Computed values

ωB97M-V//PBE0-D3(BJ) run on gas-phase reaction InF3(OMe2) → InF3 + Me2O (remark: this method missed its lab check) finished: DH_298 (bond dissociation enthalpy) = 113.7 kJ mol⁻¹, reaction Gibbs free energy at 298 K and 1 bar = 73 kJ mol⁻¹, reaction Gibbs free energy at 500 K and 1 bar = 44 kJ mol⁻¹, reaction Gibbs free energy at 700 K and 1 bar = 14 kJ mol⁻¹
PBEsol at r2SCAN's lattice run on monoclinic HfO2, Be_Hf center, charge -2, C1 symmetry, local vibrational mode: the 2nd highest of 2 (remark: its lab check passed, but had no case like this; may lie within the host's longitudinal optical band) finished: harmonic vibrational wavenumber = 857 cm-1
r2SCAN+rVV10//rev-vdW-DF2 run on NH3 adsorbed on Ir(111) precovered with 7.8 O per nm², 1.03 nm² cell (remark: the same calculation in rev-vdW-DF2 missed its lab check on clean surfaces) finished: surface binding energy of the adsorbate, E_b (negative if bound) = -1.42 eV, E_ads − E_ads(clean surface), positive if weaker = 0.06 eV
HISS run on H_i in a-In-Ga-Zn-O (In:Ga:Zn = 2:3:1), 174-atom sample no. 4 (remark: a learned potential made the glass; not checked against measurements) finished: +1/-1 charge-state transition level measured downward from the CBM (each charge at its preferred site, non-hydride configurations excluded at -1) = -0.65 eV, trap depth below E_C of the (+1/-1) level, with the energetically preferred site taken for each charge = -0.33 eV
optB88-vdW//rev-vdW-DF2 run on CH2NH* dissociation into CH2* and NH* on the Al/Ni-terminated NiAl(110) surface (remark: not checked against measurements) finished: energy change of the surface reaction, each species adsorbed on its own = -0.05 eV
r2SCAN ΔSCF on r2SCAN+rVV10 geometries run on clean Si(100)-p(2×2) with buckled dimers, surface Si atom (bonded to 3 Si, and to Al of the adsorbate; 0.1 Å below the adsorbate-free surface's top heavy atom; one of 2 alike) beside reacted AlMe3 (split into C2H6Al (on Si) and CH3 (on Si)), coverage 0.85 per nm² (remark: its lab check passed, but had no case like this; other products may be lower) finished: Si 2p3/2 binding energy (referenced to the vacuum level of the adsorbate-free surface, calibrated to one measured line) = 103.63 eV, Si 2p3/2 chemical shift referenced to the substrate's own Si 2p3/2 line = -0.62 eV, initial-state component of the Si 2p3/2 binding energy shift with respect to the substrate line = -0.63 eV, final-state contribution to the Si 2p3/2 core-level shift relative to the substrate peak = 0.01 eV
hybrid DFT (HSE06) run on rutile GeO2 (P42/mnm), Y_Ge center, in its lowest form at each charge (remark: not checked against measurements) finished: relaxation volume in charge state 0 = 16.7 Å^3
r2SCAN+rVV10 run on clean Ru(0001), reaction [C5H14NSi]* + Ru(EtCp)(dmpd) → dmpd* + [C5H14NSi]Ru(EtCp)* (Ru(EtCp)(dmpd) = (2,4-dimethylpentadienyl)(ethylcyclopentadienyl)ruthenium) at a full inhibitor layer of (dimethylamino)trimethylsilane (bound by SiMe3(NMe2) → SiC5H14N* + ½ H2; 1.9 per nm²), 1.57 nm² cell (remark: not checked against measurements; from a constrained structure, not a true saddle) finished: E_TS relative to the separated reactants = 4.00 eV, E_a from the adsorbed state = 4.70 eV
harmonic transition-state theory on RPBE//rev-vdW-DF2 run on the reaction CH3C(C)NCCHN* → CH3C(C)NC* + HCN* on Al/Co-terminated CoAl(110) (remark: the program warned about an electronic state) finished: log10 of the reverse rate coefficient in s⁻¹ per surface site at 300 °C, for unit coverages of the reacting species = -2.1
transition-state theory on RPBE//r2SCAN+rVV10 run on Re(0001) with 8.6 F per nm² on its terrace, etch step *ReF3 + *F → ReF4(g) (the Re is an adatom, and takes F from the terrace), 1.05 nm² cell (remark: not checked against measurements; the products lie above the transition state) finished: log10 k for crossing the barrier at 25 °C (k in s⁻¹) = 6.4, log10 k for crossing the barrier at 250 °C (k in s⁻¹) = 9.2, log10 k for crossing the barrier at 600 °C (k in s⁻¹) = 10.7
DFT (r2SCAN) run on 4H-SiC (P63mc), Cd_Si center, on the hexagonal site of Si, net spin 1 μB at charge -1 and 0 μB at charge -2 (remark: such values missed their lab check) finished: reorganization energy in charge state -1, from the optimized geometry of charge state -2 = 0.22 eV, electron–phonon coupling strength (Huang–Rhys factor) in charge state -1, from the geometry of charge state -2 = 3.1, effective phonon energy at charge -1, -1/-2 configuration coordinate = 55 meV, reorganization energy in charge state -2, from the optimized geometry of charge state -1 = 0.27 eV, electron–phonon coupling strength (Huang–Rhys factor) in charge state -2, from the geometry of charge state -1 = 3.7, effective phonon energy at charge -2, -1/-2 configuration coordinate = 62 meV
rev-vdW-DF2 run on the reaction SiH2N(CH3)2* → SiHN(CH3)2* + H* on Si-terminated C49-TiSi2(021) (axes a < c < b) finished: r(Si···H) of the scissile bond in the transition structure = 2.02 Å, magnitude of the TS imaginary frequency with the slab atoms held fixed = 196 cm-1, net Bader charge on the adsorbate in the activated complex = -0.86 e, ΔZPE‡ (forward) = -0.08 eV
r2SCAN+rVV10 run on OH-terminated amorphous SiO2 (4.1 OH nm⁻²), reaction [C2H3O2]* + Ti(NMe2)4 → NMe2* + [C2H3O2]Ti(NMe2)3 (Ti(NMe2)4 = tetrakis(dimethylamido)titanium) at a full inhibitor layer of acetic acid (bound by AcOH + OH* → C2H3O2* + H2O; 3.4 per nm²), 1.45 nm² cell (remark: not checked against measurements; from a constrained structure, not a true saddle; one patch of a glass that a learned potential made; the slab has a lower form) finished: E_TS relative to the separated reactants = -0.07 eV, E_a from the adsorbed state = 0.67 eV
PBEsol + Boltzmann transport with a constant relaxation time run on CaNi2P2 (I4/mmm), r2SCAN structure (remark: the same calculation in r2SCAN missed its lab check on Hall coefficients for a constant mean free path) finished: weak-field ordinary Hall coefficient at 295 K with the magnetic field along the a axis = -0.464 ×10⁻¹⁰ m³/C, ordinary Hall coefficient R_0 in the low-field limit (T = 295 K, H ∥ c, negative for electrons) = 0.408 ×10⁻¹⁰ m³/C, ordinary ⟨R_H⟩ (295 K, B → 0, orientation average) = -0.173 ×10⁻¹⁰ m³/C
PW6B95-D3(BJ)//ωB97X-D3(BJ) run on reactant complex of the gas-phase protolysis NiCp2 + N2H4 → Ni(NH2NH)Cp + CpH, triplet (remark: not checked against measurements) finished: relative enthalpy ΔH at 298 K (isolated reactants taken as zero) = -11.6 kJ mol⁻¹
ωB97M-V//ωB97X-D3(BJ) run on gaseous SiHPh, name: hydrido(phenyl)silicon (remark: not checked against measurements) finished: adiabatic electron affinity E_ea = 1.01 eV